Computed values

When Bi4CdS7 in Cm, No. 8 is calculated with r2SCAN+rVV10, the volume is 25 Å³/atom.

We ran r2SCAN on Na3S3Si in P2_1/c, No. 14 and found that its mean Bader charge (Na) is 0.86 e, its mean Bader charge (Si) is 2.00 e and its mean Bader charge (S) is -1.53 e.

We ran r2SCAN on Ag2CaF4 in Cmmm, No. 65 and found that its electrons per atom (filled shells, Ag 4d) is 10, its band centre from the valence band top (filled shells, Ag 4d) is -1.34 eV, its electrons per atom (filled shells, F 2p) is 5.8 and its band centre from the valence band top (filled shells, F 2p) is -3.90 eV.

When Ga3LaPd in I-4m2, No. 119 is calculated with r2SCAN, the colour CIELAB (L*) is 77, the colour CIELAB (a*) is 0.00, the colour CIELAB (b*) is -2 and the colour CIELAB (C*) is 2.

We ran r2SCAN on Al6Ni6Sc in Immm, No. 71 and found that its log moment slope with log volume is 5.80 and its hydrostatic bulk modulus is 156 GPa.

When CoPd2 in C2/m, No. 12 is calculated with r2SCAN (remark: metallic, and in good metals electrons carry most of the heat), the bulk over shear modulus is 3.08, the longitudinal sound speed is 4.82 km/s, the transverse sound speed is 2.30 km/s, the mean sound speed is 2.58 km/s, the Debye temperature is 320 K and the minimum lattice thermal conductivity is 0.91 W/(m K).

When O4Rb2Tc in Pnma, No. 62 is calculated with r2SCAN, the calculated band gap is 0.1 eV.

When SrLa5In4 in P4/mmm is calculated with r2SCAN, the field gradient Vzz (Sr) is -2.52 ×10²¹ V/m², the field gradient's asymmetry (Sr) is 0.00, the quadrupole coupling size (Sr) is 18.6 MHz and the highest NQR line (Sr) is 3.09 MHz.

We ran r2SCAN on Pd4SrTe2 in P4_2/mnm, No. 136 and found that its states at the Fermi level per eV per atom of its element (Sr 4d) is 0.22, its states at the Fermi level per eV per atom of its element (Pd 4d) is 0.49, its states at the Fermi level per eV per atom of its element (Te 5s) is 0.028 and its states at the Fermi level per eV per atom of its element (Te 5p) is 0.50.

We ran HSE06 on KMnPuSe3 in Cmcm, No. 63 and found that its calculated band gap is 2.5 eV.

We ran r2SCAN on AuBaS3Y in Cmcm, No. 63 and found that its bulk over shear modulus is 1.90, its longitudinal sound speed is 3.96 km/s, its transverse sound speed is 2.20 km/s, its mean sound speed is 2.45 km/s, its Debye temperature is 252 K and its minimum lattice thermal conductivity is 0.56 W/(m K).

We ran r2SCAN on FrO8Ru2 in R-3m, No. 166 and found that its interband ε2 (0.5 eV) is 0.15, its interband ε2 (0.75 eV) is 0.00, its interband ε2 (1 eV) is 0.00, its interband ε2 (1.25 eV) is 0.00, its interband ε2 (1.5 eV) is 0.00 and its interband ε2 (2 eV) is 0.00.

When TiIrTe4 in P2/m is calculated with r2SCAN+rVV10, the states at the Fermi level is 0.48 per eV per atom.

When vanadium diarsenide in C2/m, No. 12 is calculated with r2SCAN, the electrons per atom (filled shells, V 3d) is 4.0, the band centre from the Fermi level (filled shells, V 3d) is -1.94 eV, the electrons per atom (filled shells, As 4s) is 1.7, the band centre from the Fermi level (filled shells, As 4s) is -11.12 eV, the electrons per atom (filled shells, As 4p) is 3.4 and the band centre from the Fermi level (filled shells, As 4p) is -3.65 eV.

When Ca5Mg2Sr4 in P2/m, No. 10 is calculated with r2SCAN, the field gradient Vzz (Mg) is 0.94 ×10²¹ V/m², the field gradient's asymmetry (Mg) is 0.25, the quadrupole coupling size (Mg) is 4.52 MHz and the highest NQR line (Mg) is 1.34 MHz.

When Ge2La6Ru in P-62m, No. 189 is calculated with r2SCAN, the plasma frequency is 1.92 eV, the rms Fermi velocity is 2.30 ×10⁵ m/s, the resistivity times mean free path is 33.1 ×10⁻¹⁶ Ω m², the lowest plasma frequency is 1.87 eV, the highest plasma frequency is 2.00 eV and the resistivity times mean free path along best axis is 31.4 ×10⁻¹⁶ Ω m².

When TlRuSbO6 in P312 is calculated with r2SCAN, the calculated band gap with spin-orbit coupling is 0.00 eV.

We ran r2SCAN on Cu3NiPd2 in P-1, No. 2 and found that its mean Bader basin volume (Ni) is 11.2 Å³, its mean Bader basin volume (Pd) is 15.3 Å³ and its mean Bader basin volume (Cu) is 11.2 Å³.

We ran r2SCAN+rVV10 shifted to the HSE06 gap on C14H10Cl2N2 in P2_1/c, No. 14 and found that its onset of direct absorption at 1 per μm is 3.21 eV, its calculated onset above band gap is 0.16 eV, its onset of direct absorption at 10 per μm is 3.21 eV, its direct absorption at 589 nm is 0.00 per μm and its efficiency of an ideal solar cell 0.5 μm thick by direct absorption is 2.4 %.

When Al4CoPr in Pmma, No. 51 is calculated with r2SCAN, the electrons per atom (filled shells, Pr 5d) is 2.5, the band centre from the Fermi level (filled shells, Pr 5d) is -2.64 eV, the electrons per atom (filled shells, Co 3d) is 8.1, the band centre from the Fermi level (filled shells, Co 3d) is -2.17 eV, the electrons per atom (filled shells, Al 3p) is 2.1 and the band centre from the Fermi level (filled shells, Al 3p) is -3.67 eV.

When Be3Pd2Rh in P4/mmm, No. 123 is calculated with r2SCAN, the field gradient Vzz (Rh) is 3.94 ×10²¹ V/m², the field gradient's asymmetry (Rh) is 0.00, the field gradient Vzz (Pd) is -2.41 ×10²¹ V/m², the field gradient's asymmetry (Pd) is 0.00, the quadrupole coupling size (Pd) is 38.4 MHz and the highest NQR line (Pd) is 11.5 MHz.

When Al2PdPtTi2 in P-6m2, No. 187 is calculated with r2SCAN, the shear modulus is 56.9 GPa, the Young's modulus is 152 GPa, the Poisson ratio is 0.34, the density is 8.15 g/cm³, the hydrostatic bulk modulus is 154 GPa and the universal anisotropy index is 0.90.

We ran r2SCAN on Al2Ni7Y3 in R-3m, No. 166 and found that its reflectance (450 nm) is 50 %, its reflectance (550 nm) is 56 %, its reflectance (633 nm) is 65 % and its reflectance (650 nm) is 65 %.

We ran r2SCAN shifted to the HSE06 gap+SOC on K2SrI2Cl2 in I4/mmm and found that its onset of direct absorption at 1 per μm is 4.57 eV, its calculated onset above band gap is 0.11 eV, its onset of direct absorption at 10 per μm is 5.61 eV, its direct absorption at 589 nm is 0.00 per μm and its efficiency of an ideal solar cell 0.5 μm thick by direct absorption is 0.0 %.